Crystal; Space group; Theory; Formation enthalpy [eV per atom]
hexagonal IrPt3Si2; P-62m; r2SCAN; -0.57
Rb2TiO3; Cmcm; r2SCAN; -2.60
KLiCo2Ga5; I4/mcm; PBEsol; -0.04
trigonal Al11Cu2Pd24TaZn10; P-3m1; r2SCAN; -0.69
Sc2MoC2Cl; P63/mmc; r2SCAN; -0.90
monoclinic Ba2Cu5Si2; C2/m; r2SCAN; -0.23
rhombohedral Ba6C13Ca6MgO39; R3; r2SCAN; -2.43
Ge11Si6; R-3m; HSE06; 0.05
orthorhombic B4Nb3Sn2; Cmmm; r2SCAN; -0.52
Ba23SrBi15O60(NO4); R3m; r2SCAN; -1.89
triclinic B14Ca6O42TcZr7; P1; r2SCAN; -3.04
CsGdOs4Si4; P4/mmm; r2SCAN; -0.40
monoclinic O13Ta2Ti4; C2/m; r2SCAN; -3.21
orthorhombic Ir2MgO8Rh; Immm; r2SCAN; -1.24
tetragonal N3RuZr5; P4/mmm; r2SCAN; -1.45
orthorhombic BiLi7Se2; Ibam; r2SCAN; -1.07